crystal  symmetry  observed  method  bulk modulus [GPa]
CoAgCu₂  P6/mmm  -  MACE-MPA-0 (machine-learned potential)  88
ZrSi  Fm-3m  -  PW91  115
In₂GaPAs₂  Imm2  -  MACE-MPA-0 (machine-learned potential)  59
CoInSn₂  P6̄m2  -  MACE-MPA-0 (machine-learned potential)  60
diamond (C)  -  bulk modulus = 442 GPa (cubic, 298 K)  optB88-vdW  420
CsSnF₃  Pm3̄m  -  GGA-PBEsol  47
fcc Ag  -  bulk modulus = 103.6 GPa  EAM (force field)  104
1T-ZrSe₂  -  -  LDA  36